Computed values

## K3PO3Se in P21/m
DFT (r2SCAN) results
NN P–O separation: 1.53 Å
NN P–Se separation: 2.27 Å
NN K–O separation: 2.63 Å

## RbPu(CO3)2 in C2/c
DFT (r2SCAN) results
NN C–O separation: 1.27 Å
NN Pu–O separation: 2.38 Å
NN Rb–O separation: 2.93 Å

## NbMnGe in P4/nmm
DFT (r2SCAN) results
NN Mn–Ge separation: 2.48 Å
NN Nb–Ge separation: 2.67 Å

## CaYPt4Si4 in P4mm
DFT (r2SCAN) results
NN Pt–Si separation: 2.38 Å
NN Y–Pt separation: 3.17 Å
NN Ca–Si separation: 3.19 Å

## Ag2SeS in Cm
DFT (r2SCAN) results
NN Ag–S separation: 2.46 Å
NN Ag–Se separation: 2.55 Å

## Tl2AgMnBr5 in Cmc21
r2SCAN+U+rVV10 results
NN Ag–Br separation: 2.58 Å
NN Mn–Br separation: 2.70 Å
NN Tl–Br separation: 3.19 Å

## CsAgZrSe2S in P21/m
r2SCAN+rVV10 results
NN Zr–S separation: 2.50 Å
NN Ag–S separation: 2.59 Å
NN Ag–Se separation: 2.60 Å
NN Zr–Se separation: 2.74 Å
NN Cs–S separation: 3.53 Å

## double perovskite K2NaGaF6
DFT (r2SCAN) results
NN Ga–F separation: 1.89 Å
NN Na–F separation: 2.21 Å
NN K–F separation: 2.91 Å

## TbCo3B2 in P6/mmm
DFT (r2SCAN) results
NN Co–B separation: 2.07 Å
NN Tb–B separation: 2.91 Å

## CaLa2SiN in P4/mmm
DFT (r2SCAN) results
NN Ca–N separation: 2.40 Å
NN La–N separation: 2.51 Å
NN La–Si separation: 3.47 Å

## VPd2Au in Pmmm
DFT (r2SCAN) results
Pd–Pd nearest-neighbor distance: 2.67 Å
NN V–Pd separation: 2.73 Å
NN Pd–Au separation: 2.81 Å

## CsSrAsSe4 in P21/m
r2SCAN+rVV10 results
NN As–Se separation: 2.31 Å
NN Sr–Se separation: 3.13 Å
NN Cs–Se separation: 3.60 Å

## NiCoPdS4 in Imma
DFT (r2SCAN) results
NN Co–S separation: 2.25 Å
NN Ni–S separation: 2.28 Å
NN Pd–S separation: 2.31 Å

## SrCaCu2O4 in Amm2
DFT (r2SCAN) results
NN Cu–O separation: 1.87 Å
NN Ca–O separation: 2.38 Å
NN Sr–O separation: 2.40 Å

## Sr3UO2(TeO3)4 in C2/c
DFT (r2SCAN) results
NN U–O separation: 1.82 Å
NN Te–O separation: 1.84 Å
NN Sr–O separation: 2.46 Å

## C8H11NO7 in P-1
r2SCAN+rVV10 results
NN H–O separation: 0.97 Å
NN H–N separation: 1.02 Å
NN C–H separation: 1.08 Å
NN C–O separation: 1.24 Å
C–C nearest-neighbor distance: 1.38 Å

## Nd2ONCl in P3m1
DFT (r2SCAN) results
NN Nd–N separation: 2.28 Å
NN Nd–O separation: 2.34 Å
NN Nd–Cl separation: 3.13 Å

## GaHfF5 in C2/c
DFT (r2SCAN) results
NN Hf–F separation: 1.96 Å
NN Ga–F separation: 2.26 Å

## Tl3Y2BiSe6 in C2/m
r2SCAN+rVV10 results
NN Y–Se separation: 2.87 Å
NN Bi–Se separation: 2.94 Å
NN Tl–Se separation: 3.24 Å

## AcFeTeO6 in P-31c
r2SCAN+U results
NN Te–O separation: 1.93 Å
NN Fe–O separation: 2.03 Å
NN Ac–O separation: 2.54 Å

## TiMnSn in P63/mmc
DFT (r2SCAN) results
NN Mn–Sn separation: 2.66 Å
Ti–Ti nearest-neighbor distance: 2.88 Å

## D019 titanium trialuminide
DFT (r2SCAN) results
Al–Al nearest-neighbor distance: 2.75 Å
NN Ti–Al separation: 2.77 Å

## U3Np2PuN6 in C2/m
DFT (r2SCAN) results
NN U–N separation: 2.39 Å
NN Np–N separation: 2.49 Å
NN Pu–N separation: 2.52 Å

## Fr5Sb2Br12 in C2/m
r2SCAN+rVV10 results
NN Sb–Br separation: 2.69 Å
NN Fr–Br separation: 3.62 Å